First-principles data

We ran r2SCAN+rVV10 on Cl on S's site near the interface of amorphous HfO2 on monolayer MoS2 (distance to interface 1 = 1.3 Å, in 1L-MoS2) (remark: one site in one model; a metastable level in HSE06; includes a wider rearrangement of the stack; the same calculation in HSE06 missed its lab check) and found that its trap energy above the valence band of 1L MoS2, 0/-1 transition is 1.54 eV. When a Mo vacancy near the interface of h-BN on monolayer MoS2 (3.1 Å into monolayer MoS2 from interface 2, site bonded to 6 S) is calculated with HSE06+D3(BJ) (remark: one site in one model; one charge is only metastable; the carrier is trapped on other atoms nearby; not converged with the cell's size; this method missed its lab check), the trap energy above the valence band of 1L MoS2, -2/-3 transition is 2.51 eV, the transition level below conduction band of monolayer MoS2 (-2/-3) is -0.39 eV, the transition level above valence band of h-BN (-2/-3) is 2.92 eV and the transition level below conduction band of h-BN (-2/-3) is 2.61 eV. When a vacant S site near the amorphous SiO2/monolayer MoS2 interface (1.5 Å into monolayer MoS2 from interface 2, site bonded to 3 Mo) is calculated with HSE06+D3(BJ) (remark: one site in one model; a nearby site is lower; the defect moves or rebonds away from this site; not converged with the cell's size; a broken-symmetry spin state; this method missed its lab check), the trap energy above the valence band of 1L MoS2, 0/-1 transition is 1.29 eV, the transition level below conduction band of monolayer MoS2 (0/-1) is 0.83 eV, the 0/-1 CTL referenced to the VBM of amorphous SiO2 is 4.07 eV and the EC − Et (0/-1, a-SiO2) is 3.40 eV. We ran HISS on an O dangling bond (backed by two Al) near the interface of amorphous Al2O3 on monolayer MoS2 (1.2 Å into the amorphous Al2O3 from interface 1) (remark: one site in one model; a metastable level in HSE06; the defect moves or rebonds away from this site; includes a wider rearrangement of the stack; not converged with the cell's size; its depth differs with its charge; the same calculation in HSE06 missed its lab check) and found that its trap energy above the valence band of 1L MoS2, +1/0 transition is 1.33 eV.